Calculated properties

Formula & Symmetry & Case & Functional & Repulsion U in the frontier d bands by constrained RPA [eV] & Hund's coupling J in the frontier d bands by constrained RPA [eV] & Ratio U/W of the frontier d bands by constrained RPA & Ratio of the cost of moving an electron between two ions to its orbitals' spread by hopping \\
\hline
Cu$_{2}$Mo$_{3}$O$_{12}$ & R$\bar{3}$c & bands: r2scan & constrained RPA (on r2SCAN's bands without spin) & 1.9 & 0.29 & 3.65 & 3.65 \\
Li$_{2}$VCl$_{6}$ & R$\bar{3}$ & bands: r2scan & constrained RPA (on r2SCAN's bands without spin) & 3.6 & 0.41 & 11.05 & 7.53 \\